{"compound": "NbTi2SSe5", "space_group": "P3m1", "method": "r2SCAN+rVV10", "D_calc [g/cm3]": 5.261, "avg. NN distance r_NN [Å]": 2.539, "a-axis lattice constant [Å]": 3.505, "unit-cell parameter c [Å]": 18.26, "average nearest-neighbor distance at the 6-coordinate Nb site [Å]": 2.604}
{"compound": "BaZnIn", "space_group": "P63/mmc", "method": "PET-OMAD-S (machine-learned potential)", "compression modulus [GPa]": 32}
{"compound": "PdFe8Pt3", "space_group": "P2/m, No. 10", "method": "r2SCAN", "formation energy from the elements [eV per atom]": -0.19}
{"compound": "Ta4W5", "space_group": "I4/mmm, No. 139", "method": "rev-vdW-DF2", "average volume per atom [A^3/atom]": 16.7}
{"compound": "RbIn2TlSe4", "space_group": "P-6m2", "method": "HSE06", "formation energy from the elements [eV per atom]": -0.77}
{"compound": "Pd6SiSb", "space_group": "P4/mmm, No. 123", "method": "MACE-MPA-0 (machine-learned potential)", "G_VRH [GPa]": 45.84, "Young's modulus (Voigt–Reuss–Hill average) [GPa]": 125.3, "elastic tensor component C11 [GPa]": 194.9, "elastic tensor component C12 [GPa]": 143.4, "elastic tensor component C13 [GPa]": 129.2, "elastic tensor component C33 [GPa]": 215.5}
{"compound": "ordered IrNiCuAl0.5Ga2.5", "space_group": "I4mm, No. 107", "method": "SCAN+rVV10", "D(E) averaged from about 0.4 eV below to about 0.4 eV above E_F [states/eV per atom]": 0.272}
{"compound": "ZrCuAl", "space_group": "P-62m, No. 189", "method": "PBEsol", "D_calc [g/cm3]": 6.212, "avg. NN distance r_NN [Å]": 2.584, "a-axis lattice constant [Å]": 6.543, "unit-cell parameter c [Å]": 3.931, "average nearest-neighbor distance at the 9-coordinate Cu site [Å]": 2.662}